Computed values

r2SCAN gives C at the Cu(111)/Ru(0001) coincidence interface (0.72 nm² of interface per solute atom, supercell with 13:12 surface cells, rotation angle 16.1°, in-plane strains in Ru of -2.7% and -2.7%) (remark: this method missed its lab check; an idealized interface, with no sites tried inside the Ru; the conductor would break within itself first) a ΔW_sep per solute atom (Rice-Wang), solute on the Ru fracture surface, negative for embrittlement of -0.34 eV and a solute-induced change in work of separation, with the solute on the Ru side after fracture of -0.08 J/m².
r2SCAN gives Ni solute atom at the [001] symmetric tilt Σ5 (210) grain boundary in face-centred cubic Cu (one impurity atom per 0.86 nm²) (remark: only its sign was checked against measurements) a change in ideal work of separation per segregant atom, Rice-Wang thermodynamic model, segregant at its most favourable site on either fracture surface (negative if embrittling) of 0.01 eV and a change in the Griffith work of interfacial separation due to the solute (most stable site on either fracture surface) of 0.00 J/m².
PBEsol predicts that the (103)[010] symmetric tilt GB of C11b MoSi2 with an interstitial B solute (one impurity atom per 0.99 nm²) (remark: not checked against measurements) has a change in ideal work of separation per segregant atom, Rice-Wang thermodynamic model, segregant at its most favourable site on either fracture surface (negative if embrittling) of -1.50 eV.
r2SCAN predicts that Al-site S at the commensurate Al3Sc(111)/TaN(0001) heterointerface, with TaN in the WC structure type and N-terminated (areal solute density 1/0.87 nm⁻², commensurate 1:4 surface cells, θ = 0°, ε(TaN) = -1.6%, -1.6%) (remark: this method missed its lab check; an idealized interface, with no sites tried inside the TaN; the fracture surfaces are metastable; the conductor would break within itself first) has a Rice-Wang strengthening energy per solute atom (positive = strengthening, negative = embrittling), solute remaining on the TaN surface of 0.15 eV and a ΔW_sep/A, solute on the TaN fracture surface of 0.03 J/m².